We ran SevenNet-0 (machine-learned potential) on Ca2 Mg1 S1 Te2 (Immm, no. 71) (remark: doubtful: the cell and its end members may not have kept one structure) and found that its ΔE_mix vs. Immm Ca2MgS3 and Immm Ca2MgTe3 is 35.83 meV/atom.